DFT results

According to r²SCAN, cubic Ge3(BO3)4 (I-43d, no. 220) has an energy of formation of -2.13 eV/atom. According to r²SCAN, hexagonal YbAg5 (P6/mmm, no. 191) has an energy of formation of -0.14 eV/atom. According to r²SCAN, orthorhombic Mg6SbPN2 (Imm2, no. 44) has an energy of formation of -0.80 eV/atom. At the GGA-PBEsol level, ScAlCO (R-3m) shows an energy of formation of -1.75 eV/atom. According to r²SCAN+rVV10, hexagonal Sn3NBr3 (P-6, no. 174) has an energy of formation of -0.40 eV/atom. At the r²SCAN level, hexagonal Rb2Nb3Sn5I (P-6m2, no. 187) shows an energy of formation of -0.35 eV/atom. According to r²SCAN+rVV10, rhombohedral Nb4C2PCl2 (R3m, no. 160) has an energy of formation of -1.09 eV/atom. At the r²SCAN+rVV10 level, rhombohedral Sn2SeI2 (R-3m, no. 166) shows an energy of formation of -0.48 eV/atom. According to r²SCAN, orthorhombic NiPS (Pmn2_1, no. 31) has an energy of formation of -0.42 eV/atom. According to r²SCAN+rVV10, monoclinic MgTaC2O5 (C2/m, no. 12) has an energy of formation of -2.09 eV/atom. According to r²SCAN+rVV10, RbCaI3 (R-3c) has an energy of formation of -1.78 eV/atom. According to optB86b-vdW, hexagonal SrO (P6_3/mmc, no. 194) has an energy of formation of -2.88 eV/atom. Experimentally, SrO (NaCl type, Fm-3m) has a formation enthalpy of -592 kJ/mol (298 K).